DFT results

compound & functional & E$_{TS}$ − E$_{IS}$, with the reactants adsorbed separately as the initial state [eV] \\
\hline
elementary step CH$_{2}$C(C)CH$_{2}$* + O* → CH$_{2}$C(C)CH* + OH* on Ru(10-15) & RPBE//rev-vdW-DF2 & 2.14 \\